Computed values

According to r2SCAN+U+rVV10, monoclinic Ti2SnO4 in C2/m has an E_form of -2.6 eV/atom.